{"compound": "Cu2MnMgS4", "space_group": "I-42m", "method": "r²SCAN+rVV10", "net magnetic moment [μB/atom]": 0.38}